First-principles data

ordered Sc0.5Al0.5N (Pmc2_1) / LDA / calculated band-gap energy: 1.60 eV